Calculated properties

Within r2SCAN+rVV10, the monoclinic TaSe3(001)/hexagonal WC(10-10) interface is found to have a work of separation of 1.11 J/m^2, a closest atomic contact across the interface of 1.94 angstrom and a Φ(TaSe3) − Φ(WC) of 0.19 eV.

Within r2SCAN+rVV10, Tl(0001) on PbWO4(101) (scheelite structure) (remark: this method failed a lab check: a work of adhesion's change between two substrates) is found to have a work of separation of 0.39 J/m^2, a metal–substrate work of adhesion Wa (not exceeding 2σ_metal) of 0.39 J/m^2 and a Young contact angle θY of 100 deg.

the orthorhombic Pd3B(010)/TiSi2(001) [Fddd] interface was studied in r2SCAN+rVV10, where its work of separation equals 3.50 J/m^2, its closest atomic contact across the interface equals 2.35 angstrom and its Φ(Pd3B) − Φ(TiSi2) equals 0.75 eV.

CuAu(101) on La2SiO5(−101) (X1 oxyorthosilicate structure) was studied in r2SCAN+rVV10 (remark: this method failed a lab check: a work of adhesion's change between two substrates), where its work of separation equals 0.85 J/m^2, its metal–substrate work of adhesion Wa (not exceeding 2σ_metal) equals 0.85 J/m^2 and its Young contact angle θY equals 113 deg.